Simulation summary

Si(100)-(2×1)-H phase with all dimers doubly occupied as H–Si–Si–H, band of the antisymmetric C-H stretch of CH3 bonded to N (the lower in wavenumber of 2 such; 5 modes per cell) at the reacting site after the step Si-H* + HfCp(NMe2)3 → Si-Hf(C5H5)(NMe2)2* + HNMe2, simulation cell of 1.2 nm² by DFT (PBEsol) (remark: not checked against measurements; the product may have lower forms) -> infrared intensity (per cell, field normal to the surface) 39 km/mol
SiO2(101) (α-cristobalite, 4.9 single silanols/nm²), band of the O-H stretch of OH bonded to Si (one mode per cell) at the reacting site after the step Mo(CO)6 → Mo(CO)5* + CO, simulation cell of 1.6 nm² by DFT (PBEsol) (remark: not checked against measurements; the product may have lower forms; rough, from few k-points) -> infrared intensity (per cell, summed over both in-plane directions) 22 km/mol